{"compound": "perovskite NdTiO₃", "method": "r2SCAN+U", "average on-site IFC (Nd) [N/m]": 197, "average on-site IFC (Ti) [N/m]": 291, "average on-site IFC (O) [N/m]": 160}